Computed values

cubic Ni2Cd6Zn5 (space group I-43m)
functional: DFT (PBE)
net moment: 0.00 μB per atom

orthorhombic WMo3S8 (space group Imm2)
functional: PET-OMat-S+D3(BJ) (machine-learned potential)
remark: without LO-TO splitting
top optical phonon: 460 cm⁻¹